{"compound": "RuTiS4", "space_group": "Cmmm", "system": "at 5 GPa", "method": "DFT (PBE)", "electronic DOS in a window of about ±0.2 eV centered on the Fermi energy [states/eV per atom]": 0.610}
{"compound": "SnGeS2TeSe", "system": "two-dimensional structure, uniaxial ΔL/L_0 = +1% along the in-plane direction orthogonal to a shortest lattice vector", "method": "DFT (PBE)", "remark": "doubtful", "electronic DOS in a window of about ±0.2 eV centered on the Fermi energy [states/eV per atom]": 0.230}
{"compound": "gallium antimonide", "system": "two-dimensional structure", "method": "PBE+D3", "remark": "doubtful", "electronic DOS in a window of about ±0.2 eV centered on the Fermi energy [states/eV per atom]": 0.232}
{"compound": "AgCu2Ga", "space_group": "P4/mmm", "system": "+1% biaxial strain in the (001) plane", "method": "DFT (LDA)", "electronic DOS in a window of about ±0.2 eV centered on the Fermi energy [states/eV per atom]": 0.275, "Fermi velocity averaged over the Fermi surface [10⁵ m/s]": 10.51}
{"compound": "W2Mo3", "space_group": "C2/m", "system": "uniaxially strained by +1% along [001]", "method": "DFT (r2SCAN)", "electronic DOS in a window of about ±0.2 eV centered on the Fermi energy [states/eV per atom]": 0.506, "strain energy [meV per atom]": 1.479, "applied uniaxial stress (σ > 0 for tension) [GPa]": 3.084}
{"compound": "Hg2SeTe", "space_group": "C2/m", "system": "on the lattice of Pb2SeTe", "method": "DFT (LDA)", "electronic DOS in a window of about ±0.2 eV centered on the Fermi energy [states/eV per atom]": 0.218}
{"compound": "ZrVS4", "space_group": "P-6m2", "system": "biaxially strained by -0.5% in the (0001) plane", "method": "DFT (PBE)", "electronic DOS in a window of about ±0.2 eV centered on the Fermi energy [states/eV per atom]": 0.318, "degree of spin polarisation around E_F [%]": -51.53, "highest spin magnetic moment among all atomic sites [μ_B]": 0.801}
{"compound": "SrCaCu2O4", "space_group": "P4/mmm", "system": "biaxially strained by -1% in the (110) plane", "method": "DFT (PBEsol)", "electronic DOS in a window of about ±0.2 eV centered on the Fermi energy [states/eV per atom]": 0.178, "strain energy [meV per atom]": 2.259, "half-trace of the in-plane stress tensor (compression negative) [GPa]": -2.711}
{"compound": "hcp zinc", "space_group": "P63/mmc", "system": "uniaxial ε_[0001] = +2%, ε_⊥ = 0", "method": "TPSS", "electronic DOS in a window of about ±0.2 eV centered on the Fermi energy [states/eV per atom]": 0.196}
{"compound": "HfWN2", "space_group": "P-6m2", "method": "DFT (LDA)", "electronic DOS in a window of about ±0.2 eV centered on the Fermi energy [states/eV per atom]": 0.346, "Fermi velocity averaged over the Fermi surface [10⁵ m/s]": 2.806}
{"compound": "Sn2SSe2Te", "space_group": "P3m1", "system": "biaxially strained by +2% in the (0001) plane", "method": "PBEsol+D3(BJ)", "electronic DOS in a window of about ±0.2 eV centered on the Fermi energy [states/eV per atom]": 0.226}
{"compound": "rock-salt cadmium telluride", "method": "WC", "electronic DOS in a window of about ±0.2 eV centered on the Fermi energy [states/eV per atom]": 0.438, "Fermi velocity averaged over the Fermi surface [10⁵ m/s]": 5.829}
{"compound": "AlGa2N2As", "space_group": "I-4m2", "method": "RPBE+D3", "electronic DOS in a window of about ±0.2 eV centered on the Fermi energy [states/eV per atom]": 0.066}
{"compound": "RbTl2Bi", "space_group": "Fm-3m", "system": "lattice parameters set to KTl2Bi values", "method": "PW91", "electronic DOS in a window of about ±0.2 eV centered on the Fermi energy [states/eV per atom]": 0.203, "Fermi velocity averaged over the Fermi surface [10⁵ m/s]": 6.167}
{"compound": "rock-salt ZrSe", "space_group": "Fm-3m", "method": "PBEsol+SOC", "electronic DOS in a window of about ±0.2 eV centered on the Fermi energy [states/eV per atom]": 0.768, "Fermi velocity averaged over the Fermi surface [10⁵ m/s]": 6.767}
{"compound": "Ni3AlC", "space_group": "Pm-3m", "method": "WC", "remark": "doubtful: the average over energy may be far from the value at the Fermi level itself, and can even change the other way", "electronic DOS in a window of about ±0.2 eV centered on the Fermi energy [states/eV per atom]": 0.412}